Computed values

orthorhombic Sc7Cu2Te2 (space group No. 44); r²SCAN; C44: 39.2 GPa; C55: 43.5 GPa; C66: 56.2 GPa
Ca4MgZn3 (space group R-3m); r²SCAN; Ca–Zn nearest-neighbor distance: 3.08 Å; Ca–Mg nearest-neighbor distance: 3.28 Å
triclinic C24H38N2O4 (space group No. 2); r²SCAN+rVV10; 2p orbital population per N atom (occupied states): 3.7; barycentre of the filled part of the N 2p band referenced to the valence band edge Ev: -6.80 eV
NiCoVS4 (space group Imma); r²SCAN; theoretical density: 4.56 g/cm³
orthorhombic Cs3InI4 (space group No. 65); HSE; calculated VBM–CBM gap: 3.7 eV
La5In2Se2 (space group Cmce); r²SCAN+rVV10; mean net atomic charge of La from Bader analysis: 1.22 e; mean net atomic charge of In from Bader analysis: -1.52 e; mean net atomic charge of Se from Bader analysis: -1.53 e
tetragonal Hf2AuZn (space group No. 123); r²SCAN; real permittivity ε′ at 633 nm: -3.0; imaginary part of the dielectric function at 633 nm: 12
tetragonal SrSc4Ag5 (space group No. 123); r²SCAN; 3d orbital population per Sc atom (occupied states): 1.9; centroid of the occupied Sc 3d PDOS (EF = 0): -1.71 eV; 4d orbital population per Ag atom (occupied states): 9.8; centroid of the occupied Ag 4d PDOS (EF = 0): -5.27 eV
orthorhombic Y3Rh4Zn4 (space group No. 71); r²SCAN; Rh–Zn nearest-neighbor distance: 2.53 Å; Y–Rh nearest-neighbor distance: 2.94 Å
monoclinic NaCrHfS4 (space group No. 10); r²SCAN; Néel point: 50 K; mean-field ordering temperature: 105 K; Curie–Weiss temperature: 35 K; spin-wave bandwidth: 34 meV; maximum magnon velocity v_max: 5.6 km s⁻¹; slowest magnon speed: 0.93 km s⁻¹
monoclinic Na3PaU2N6 (space group No. 12); r²SCAN; average volume per atom: 15 Å^3/atom
triclinic LaCrRuO6 (space group No. 2); r²SCAN+U; C44: 53.7 GPa; C55: 51.7 GPa; C66: 63.8 GPa; C14: 0.4 GPa; C15: -25.6 GPa; C16: -6.0 GPa
rutile iron(II) fluoride; r²SCAN+U; mean net atomic charge of Fe from Bader analysis: 1.61 e; mean net atomic charge of F from Bader analysis: -0.80 e
orthorhombic La3Zn3Ge2 (space group No. 63); r²SCAN; electronic DOS at the Fermi energy: 0.59 per eV per atom
hexagonal YAu5 (space group No. 189); r²SCAN; calculated SOC-corrected band gap: 0.00 eV
monoclinic LaYSc2Se4 (space group No. 10); r²SCAN; plasma frequency: 5.07 eV; Fermi velocity vF (rms): 6.21 ×10⁵ m/s; ρ0 × λ: 12.6 ×10⁻¹⁶ Ω m²; smallest intraband plasma frequency: 4.94 eV; ωp,max: 5.22 eV; figure of merit ρλ along the optimal transport axis: 12.0 ×10⁻¹⁶ Ω m²